{"compound": "regular Si-Si bond with added F near the interface of SiO₂ on Si₀.₇₅Ge₀.₂₅(001) strained to Si", "system": "d_int = 1.5 Å (in Si₀.₇₅Ge₀.₂₅, from interface #1)", "method": "DFT-HSE06", "remark": "one site in one model; shallow levels aren't counted; the passivant doesn't stay bonded at the defect; the defect moves or rebonds away from this site; its depth differs with its charge", "lowest-energy charge state with the Fermi level at the Si₀.₇₅Ge₀.₂₅ valence band edge [e]": 1, "stable charge state at the CBM of Si₀.₇₅Ge₀.₂₅ [e]": -1}